## CMg3Th [Cmcm, No. 63], wavelength: 532, thickness: 10
DFT (PBEsol) results
lowest plasma energy Ep over electric-field directions: 2.95 eV
intermediate-to-maximum principal plasma frequency ratio: 0.96
spectral reflectance at 532 nm: 68 %
−ε1/ε2 at 532 nm: 0.90
color coordinate L*: 86
a*: -1

## LiSn2 [P4/mmm, No. 123], wavelength: 800, thickness: 10
DFT (PBEsol) results
lowest plasma energy Ep over electric-field directions: 6.75 eV
intermediate-to-maximum principal plasma frequency ratio: 1
spectral reflectance at 800 nm: 88 %
−ε1/ε2 at 800 nm: 1.80
color coordinate L*: 95
a*: 0.00

## F2O2Re [P4/mmm, No. 123]
r²SCAN+rVV10 results
lowest plasma energy Ep over electric-field directions: 0.12 eV
solar absorptance αs (flat surface): 55 %
−ε1/ε2 at 633 nm: 0.00
spectral reflectance at 633 nm: 53 %
luminous transmittance in daylight (10 nm film): 98 %
reflectance difference between polarizations at 633 nm: 67 points

## Cu8Li15Sn6 [R-3m, No. 166]
r2SCAN meta-GGA results
lowest plasma energy Ep over electric-field directions: 1.40 eV
solar absorptance αs (flat surface): 40 %
−ε1/ε2 at 633 nm: 0.45
spectral reflectance at 633 nm: 53 %
luminous transmittance in daylight (10 nm film): 44 %
reflectance difference between polarizations at 633 nm: 0 points

## AuF6Hg2Sb [R3, No. 146]
r²SCAN+rVV10 results
lowest plasma energy Ep over electric-field directions: 0.12 eV
solar absorptance αs (flat surface): 39 %
−ε1/ε2 at 633 nm: 8.01
spectral reflectance at 633 nm: 66 %

## Hg2S6Ta3 [Amm2, No. 38]
r²SCAN+rVV10 results
lowest plasma energy Ep over electric-field directions: 0.92 eV
solar absorptance αs (flat surface): 66 %
−ε1/ε2 at 633 nm: 0.00
spectral reflectance at 633 nm: 16 %

## Y4NbTe5 [I4/m], wavelength: 633, thickness: 10
r2SCAN meta-GGA results
lowest plasma energy Ep over electric-field directions: 2.82 eV
intermediate-to-maximum principal plasma frequency ratio: 0.60
spectral reflectance at 633 nm: 47 %
−ε1/ε2 at 633 nm: 0.45
color coordinate L*: 64
a*: 13

## LuSSe2 [Cmcm, No. 63]
r2SCAN meta-GGA results
lowest plasma energy Ep over electric-field directions: 0.34 eV
solar absorptance αs (flat surface): 34 %
−ε1/ε2 at 633 nm: 4.35
spectral reflectance at 633 nm: 70 %
luminous transmittance in daylight (10 nm film): 73 %

## Ca3Mg3PdAl2 [P-62m], wavelength: 532, thickness: 10
r2SCAN meta-GGA results
lowest plasma energy Ep over electric-field directions: 3.91 eV
spectral reflectance at 532 nm: 66 %
−ε1/ε2 at 532 nm: 0.98
color coordinate L*: 85
a*: 0.00
CIE 1976 colour parameter b*: 1

## HLiPd2 [I4/mmm, No. 139], wavelength: 633, thickness: 10
DFT (PBEsol) results
lowest plasma energy Ep over electric-field directions: 6.35 eV
spectral reflectance at 633 nm: 66 %
−ε1/ε2 at 633 nm: 0.68
color coordinate L*: 82
a*: 3
CIE 1976 colour parameter b*: 5

## IrAlSi [F-43m], wavelength: 633, thickness: 10
DFT (PBEsol) results
lowest plasma energy Ep over electric-field directions: 7.35 eV
intermediate-to-maximum principal plasma frequency ratio: 1
spectral reflectance at 633 nm: 68 %
−ε1/ε2 at 633 nm: 1.33
color coordinate L*: 73
a*: 21

## MgAs [F-43m]
r²SCAN+rVV10 results
lowest plasma energy Ep over electric-field directions: 4.34 eV
solar absorptance αs (flat surface): 40 %
−ε1/ε2 at 633 nm: 1.49
spectral reflectance at 633 nm: 63 %
luminous transmittance in daylight (10 nm film): 78 %
reflectance difference between polarizations at 633 nm: 0 points

## CsCuI4 [Cm, No. 8]
r²SCAN+rVV10 results
lowest plasma energy Ep over electric-field directions: 0.05 eV
solar absorptance αs (flat surface): 65 %
−ε1/ε2 at 633 nm: 0.00
spectral reflectance at 633 nm: 34 %

## Ba2NaO [Cmme, No. 67]
r²SCAN+rVV10 results
lowest plasma energy Ep over electric-field directions: 2.11 eV
solar absorptance αs (flat surface): 46 %
−ε1/ε2 at 1550 nm: 1.01
spectral reflectance at 1550 nm: 73 %
reflectance difference between polarizations at 1550 nm: 13 points

## Ir4RbSi3 [P4/mmm, No. 123], wavelength: 633, thickness: 10
r2SCAN meta-GGA results
lowest plasma energy Ep over electric-field directions: 1.84 eV
spectral reflectance at 633 nm: 53 %
−ε1/ε2 at 633 nm: 0.00
color coordinate L*: 75
a*: 4
CIE 1976 colour parameter b*: 5

## GePt2 [I4/mmm, No. 139], wavelength: 800, thickness: 10
DFT (PBEsol) results
lowest plasma energy Ep over electric-field directions: 5.88 eV
intermediate-to-maximum principal plasma frequency ratio: 0.66
spectral reflectance at 800 nm: 65 %
−ε1/ε2 at 800 nm: 0.37
color coordinate L*: 81
a*: 1